Computed values

Q: What does PBEsol + transition-state theory with r²SCAN vibrations give for the Ca adatom on a C15 Al$_2$Ca(100) slab terminated by Ca atoms (unreconstructed surface, lowest-energy termination) (remark: the same calculation in r2SCAN missed its lab check on pure metals' adatoms; this ideal face wouldn't be stable in equilibrium)?
A: The log10 defect diff. coeff. (cm²/s) at 300 °C (slower of two orthogonal in-plane axes) is -7.8, the common logarithm of the thickness–diffusivity product δD (cm³/s) for surface mass transport at 100 °C, stoichiometric crystal, slower of two perpendicular surface directions is -25.6, the common logarithm of the thickness–diffusivity product δD (cm³/s) for surface mass transport at 300 °C, stoichiometric crystal, slower of two perpendicular surface directions is -19.9 and the common logarithm of the thickness–diffusivity product δD (cm³/s) for surface mass transport at 400 °C, stoichiometric crystal, slower of two perpendicular surface directions is -18.4.

Task: estimate the HISS result for self-trapped holes (peroxide, charge state +2) in amorphous Ga-Zn-O (Ga:Zn = 1:1) (in the few-Å vicinity of a VBM O atom, initially threefold coordinated by Zn (1.89, 1.90, 1.91 Å)) (remark: a learned potential made the glass; not checked against measurements, and a related check on crystals missed; a single hole may be bound too weakly; one site in one model; a lower form of another sort isn't counted).
Answer: effective correlation energy U_eff -0.03 eV

Task: estimate the HSE06 on r²SCAN+rVV10 geometries result for a free-standing (110) film of 8 cation layers cut from tetragonal (P42/nmc) ZrO2 (indexed on a 3.6 × 3.6 × 5.2 Å cell, bare) (remark: not checked against measurements).
Answer: bulk energy difference ΔE, parent phase minus monoclinic (P21/c) phase 95.3 meV per cation

Task: estimate the ωB97M-V//ωB97X-D3(BJ) result for gaseous TaF4(NCMe) (name: (acetonitrile)tetrafluorotantalum) (remark: not checked against measurements).
Answer: adiabatic ionization potential 6.09 eV

Task: estimate the transition-state theory on CCSD(T)//PBE0-D3(BJ) result for the gas-phase reaction BH2(NEt2) → BH3 + EtN=CHMe (remark: not checked against measurements; the saddle lies below the separated products).
Answer: lg(k∞/s⁻¹) at T = 200 °C -10.4, lg(k∞/s⁻¹) at T = 300 °C -6.2 and lg(k∞/s⁻¹) at T = 400 °C -3.2

Q: What does r²SCAN+rVV10 give for a free-standing (010) slab of polar orthorhombic (Pca21) HfO$_2$ with 2 cation layers (polarization along c, fluorine substituted for oxygen 2:1 on both surfaces, 2 O replaced per surface per 26 Å² cell) (remark: not checked against measurements)?
A: The bulk energy difference ΔE, parent phase minus monoclinic (P21/c) phase is 44.8 meV per cation.

Q: What does PBEsol + Boltzmann transport with a constant mean free path give for Zr$_2$InN [No. 194] (DFT-r2SCAN optimised crystal structure) (remark: the same calculation in r2SCAN missed its lab check)?
A: The apparent Hall density at T = 295 K based on the magnitude of the average R$_H$ is 1.40 ×10²² cm⁻³ and the μ$_H$/λ at 295 K (mean free path λ in nm) is 2.32 cm² V⁻¹ s⁻¹.

Q: What does r²SCAN+rVV10//rev-vdW-DF2 give for an atomic O overlayer on the mixed Sc/Si termination of ScSi(010) (axis convention c < a < b) (supercell area of 1.16 nm²) (remark: not checked against measurements; the surface itself rearranges; lies above a mixture of thinner and denser layers in rev-vdW-DF2; the program warned about an electronic state)?
A: The E$_f$ per adsorbate at 2.6 nm⁻² (average, referenced to O$_2$(g)) is -4.22 eV, the E$_f$ per adsorbate at 9.5 nm⁻² (average, referenced to O$_2$(g)) is -4.35 eV and the E$_f$ per adsorbate at 12.0 nm⁻² (average, referenced to O$_2$(g)) is -4.42 eV.

Task: estimate the transition-state theory on HSE06-D3(BJ)//r²SCAN+rVV10 result for H2O adsorbed on a full inhibitor layer of bis(dimethylamino)dimethylsilane (bound by SiMe2(NMe2)2 + H* → SiC4H12N* + C2H7N; 2.0 per nm²) on OH- and NH-terminated β-Si$_3$N$_4$(0001) (6.0 OH/nm², 6.0 NH/nm²) (1.50 nm² surface unit cell, gas-phase pressure of 10 Pa) (remark: r2SCAN+rVV10 missed its lab check on layers' densities and losses; the slab has a lower form).
Answer: log10 of the equilibrium fractional coverage by the intact molecule at 250 °C, ignoring reactions -9.6

Task: estimate the r²SCAN+rVV10 result for the reaction O-TaCl4* + SiH4 → O-TaHCl3* + SiH3Cl (ligand swap with a co-reactant; following O-H* + TaCl5 → O-TaCl4* + HCl; the grafted Ta is bonded to one O and one OH of the surface) on hydroxylated α-cristobalite SiO$_2$(101) with 4.9 single silanols per nm² (1.63 nm² supercell).
Answer: zero-point vibrational contribution to the activation energy out of the adsorbed precursor state 0.01 eV, ZPE correction to the transition state energy, referenced to the separated reactants 0.05 eV, zero-point vibrational contribution to ΔE$_{ads}$ in the pre-reaction state 0.03 eV and change in the reaction energy on including ZPE, for separated reactants going to separated products 0.02 eV

Q: What does r²SCAN+rVV10 on r²SCAN geometries give for an extra Cu atom in amorphous ZrSiO4 (charge +1, Fermi level at mid-gap, mean over cells' lowest sites) (remark: not checked against measurements; a learned potential made the glass)?
A: The formation energy with μ_Cu = E(bulk Cu) is 0.24 eV and the dissolution energy with respect to a free Cu atom is -3.89 eV.

Q: What does HSE06 hybrid DFT give for polar orthorhombic (Pca21) HfO2 with Gd on 6.25% of the cation sites, Sc on 6.25% of the cation sites and compensating vacancies on 3.12% of the O sites (stress-free, one quasi-random Hf28Gd2Sc2O62 cell) (remark: not checked against measurements; 4f levels left out)?
A: The computed bandgap energy (counting any defect levels) is 5.21 eV.